Sn2Ge2SeSTe2 [Pm] / rev-vdW-DF2 / E_form: -0.27 eV/atom
InScN₂ [P4̄2₁m], 2 + 2 superlattice / SCAN / 50th-percentile optical transition energy: 6.030 eV
In₂SeS, two-dimensional (2D) nanosheet, two layers, turned 180°, S over Se / PET-OMAD-S+D3(BJ) (machine-learned potential) / interlayer binding energy E_b of the two sheets: 0.305 J/m²
GaCdNiCo₂CuFe₂ [Pmm2], 1 + 1 superlattice / rev-vdW-DF2 (remark: doubtful: it includes the strain energy of another functional's geometry) / E_form: 0.05 eV/atom
Yb2Eu2Bi2O [I4/mmm], 1 + 1 superlattice / r²SCAN (remark: 4f moments left out) / net spin moment: 2.00 Bohr magnetons per atom
PbSnPt₆ [Fm3̄m], 1 + 1 superlattice / GGA-PBEsol / E_form: -0.24 eV/atom
InKSb [C2/m] / HSE / conduction-band effective mass: 0.15 m0
Ga₂HgZnNi₂ [P4̄m2], 2 + 2 superlattice / GGA-PBEsol / E_form: -0.18 eV/atom